First-principles data

Si(nPr)Cl3 adsorbed on amorphous HfO2 with 6.7 OH per nm², 0.84 intact molecules per nm² by r2SCAN+rVV10 (remark: one small patch, and a learned potential made the glass; at best metastable, as a reacted form is lower in r2SCAN+rVV10) => net atoms-in-molecules (Bader) charge on the adsorbate -0.01 e, vacuum level shift ΔE_vac due to adsorption -0.01 eV
amorphous In-Ga oxide (In:Ga = 3:1), O atom (bonded to 3 In and 1 Ga; 3.52 Å from the defect) at interstitial H (charge -1; as a hydroxyl; nearest metals In at 2.4 Å, In at 2.5 Å, In at 2.6 Å, Ga at 2.9 Å and In at 2.9 Å) by r²SCAN (remark: such values missed their lab check; a learned potential made the glass; it may ionize in a larger cell; metals trap two of the electrons, and in HSE06 such forms are almost never as stable as charge +1; the sign means little, as η is near 1) => oxygen-17 quadrupolar coupling C_Q 1.92 MHz, η_Q 0.98